{"compound": "DyH2I", "space_group": "#166", "method": "r²SCAN+rVV10", "n(Dy 5d) per atom summed over filled states": 2.0, "occupied Dy 5d band center relative to the valence band maximum [eV]": -3.47, "n(H 1s) per atom summed over filled states": 1.2, "occupied H 1s band center relative to the valence band maximum [eV]": -3.86, "n(I 5p) per atom summed over filled states": 5.2, "occupied I 5p band center relative to the valence band maximum [eV]": -2.83}